DFT results

GaEt3 adsorbed on amorphous SiO2 with 4.1 OH per nm² (non-dissociative adsorption, θ = 0.69 nm⁻²) was studied in ωB97M-V//r²SCAN+rVV10 (remark: the same calculation in r2SCAN+rVV10 missed its lab check; one small patch, and a learned potential made the glass; the surface is metastable, as it has a lower form), where its ΔE$_{ads}$ (negative means binding) equals -0.98 eV.